Crystal & Space group & Case & Theory & Result \\
\hline
Fe$_2$PCl & P4mm & two-dimensional (2D) nanosheet, N = 3 layers & rev-vdW-DF2 & mean NN distance 2.317 Å; thickness between the outermost atoms 14.61 Å; mean interlayer spacing ⟨d⟩ 5.696 Å \\
ordered Mg$_{0.5}$Cd$_{0.5}$Se & R3m & (11$\bar{2}$0) surface, 8.6 Å thick film & DFT-r2SCAN & mean NN distance 2.547 Å; film thickness (nucleus to nucleus) 6.934 Å; shortest interatomic distance d$_{min}$ 2.507 Å \\